## Ti$_2$WGe$_2$Si$_4$ (space group C222, orthorhombic)
r2SCAN results
volume: 14.3 Å³/atom

## BaSrBiInS$_5$ (space group Cmc2$_1$, orthorhombic)
r2SCAN results
static dielectric constant: 24.9

## ordered TaSi$_{0.5}$Ge$_{1.5}$ (space group P3m1, trigonal)
PET-MAD-S 1.6 (machine-learned potential) results
remark: doubtful: it relaxed to a cell whose proportions differ from the given one's by over 8%
volume: 22.3 Å³/atom

## In$_2$HfN$_3$ (space group P-3m1, trigonal)
HSE06 results
elastic constant C33: 328.3 GPa
elastic constant C44: 74.76 GPa
Poisson's ratio (Hill average): 0.252
longitudinal speed of sound in a polycrystal: 5.446 km/s
transverse speed of sound in a polycrystal: 3.135 km/s
elastic Debye temperature: 447.8 K